First-principles data

Within DFT (r2SCAN), Pt₇Mn₃ [C2/m, monoclinic] is found to have an enthalpy of formation of -0.55 eV/atom.
Within DFT (r2SCAN), GaCr₅ [Cmmm, orthorhombic] is found to have an enthalpy of formation of -0.03 eV/atom.
Within DFT (r2SCAN), chalcopyrite BeSiP₂ is found to have an enthalpy of formation of -0.45 eV/atom.
Within r2SCAN+rVV10, BaSrAu2Bi2 [P-3m1] is found to have an enthalpy of formation of -0.88 eV/atom.
LaGaOSe2 [Pca21] was studied in r2SCAN+rVV10, where its enthalpy of formation equals -2.08 eV/atom.
Within r2SCAN+rVV10, ZrSnO4 [Cmmm] is found to have an enthalpy of formation of -2.83 eV/atom.
SrNi4O8 [P-1] was studied in r2SCAN+U, where its enthalpy of formation equals -1.26 eV/atom.
Within DFT (r2SCAN), ScMn₂O₅ [Cmcm, orthorhombic] is found to have an enthalpy of formation of -2.58 eV/atom.
As measured, Pt5Se4 (P21/c) has a formation enthalpy of -265.4 kJ/mol, or -0.3056 eV/atom (298 K). Pt₅Se₄ [P2₁/c, monoclinic] was studied in DFT (r2SCAN), where its enthalpy of formation equals -0.38 eV/atom.
Rh₂HgS₄ [Fd-3m, cubic] was studied in DFT (r2SCAN), where its enthalpy of formation equals -0.54 eV/atom.
Within DFT (r2SCAN), Au₂Zr [I4/mmm, tetragonal] is found to have an enthalpy of formation of -0.64 eV/atom.
Within hybrid DFT (HSE06), Ga₄BaO₇ [C2/c, monoclinic] is found to have an enthalpy of formation of -2.18 eV/atom.
Within DFT (r2SCAN), Zn₂GeSiN₄ [P2₁, monoclinic] is found to have an enthalpy of formation of -0.64 eV/atom.
Within DFT (r2SCAN), NaSbTe₂ [R-3m, rhombohedral] is found to have an enthalpy of formation of -0.54 eV/atom.
Within DFT (r2SCAN), orthorhombic yttrium orthochromite is found to have an enthalpy of formation of -3.21 eV/atom.
Rh₂As [Fm-3m, cubic] was studied in DFT (r2SCAN), where its enthalpy of formation equals -0.53 eV/atom.
Within DFT (r2SCAN), Ni₇Fe₅ [C2/m, monoclinic] is found to have an enthalpy of formation of -0.07 eV/atom.
Within DFT (r2SCAN), LaMg4In2 [P42/mnm] is found to have an enthalpy of formation of -0.31 eV/atom.
Within DFT (r2SCAN), TiMgN₂ [P6₃/mmc, hexagonal] is found to have an enthalpy of formation of -1.37 eV/atom.
Within r2SCAN+rVV10, USe₂Cl₂ [C2/m, monoclinic] is found to have an enthalpy of formation of -1.60 eV/atom.
Within r2SCAN+rVV10, face-centered cubic lanthanum metal (spin-restricted) is found to have an enthalpy of formation of 0.01 eV/atom.
Within r2SCAN+U, FeLiRb₂F₆ [Fm-3m, cubic] is found to have an enthalpy of formation of -2.98 eV/atom.
Within r2SCAN+rVV10, LiTaTeO6 [R3] is found to have an enthalpy of formation of -2.14 eV/atom.
Within r2SCAN+rVV10, InMg₂AgTe₄ [I-42m, tetragonal] is found to have an enthalpy of formation of -0.67 eV/atom.